Crystal, Space group, System, Method, Result
Zr6Pt2C, No. 14, -, r²SCAN, calculated band-gap energy 0.00 eV
Y2PtAuAl4, No. 38, -, r²SCAN, Pt–Al nearest-neighbor distance 2.58 angstrom; Au–Al nearest-neighbor distance 2.62 angstrom; Y–Pt nearest-neighbor distance 2.91 angstrom; Y–Au nearest-neighbor distance 2.93 angstrom
Cs2TiNb6O18, No. 164, -, HSE06, "calculated smallest direct band-gap energy E_g,dir 4.16 eV; calculated band gap in the presence of spin-orbit coupling 4.07 eV"
SrAgFe2Cl8, No. 12, -, r²SCAN+U+rVV10 shifted to the HSE06 gap, n_b(589 nm) 1.57; n(589 nm) at 46° from c 1.78; n(589 nm) at 16° from the a axis 2.25
ScPd2AuZn2, P-3m1, -, r²SCAN, bulk resistivity times mean free path along the axis where the product is largest 9.96 ×10⁻¹⁶ Ω m²
KMgNpCl6, P-31c, -, r²SCAN+rVV10 shifted to the HSE06 gap, direct-transition absorption onset at α = 1 × 10⁴ cm⁻¹ 5.03 eV; calculated absorption onset relative to the band gap 1.09 eV; direct-transition absorption onset at α = 10 × 10⁴ cm⁻¹ 5.14 eV; direct-transition absorption coefficient α(589 nm) 0.00 per μm; ideal solar cell efficiency for a 0.5 μm thick absorber with direct absorption only 0.0 %
YNi4ZnGa2, No. 166, -, r²SCAN, average Bader volume per Y atom 15.5 Å^3; average Bader volume per Ni atom 14.6 Å^3; average Bader volume per Zn atom 10.9 Å^3; average Bader volume per Ga atom 14.3 Å^3
Gd4Al4O11, Pm, 155Gd Mössbauer spectrum, r²SCAN, site-averaged isomer shift δ_IS (rel. to SmPd3 source) 0.58 mm/s